First-principles data

Within PBEsol, the (001) Mg6SiSn2 surface in Immm (21.0 Å thick layer) is found to have a surface formation energy of 0.71 J/m².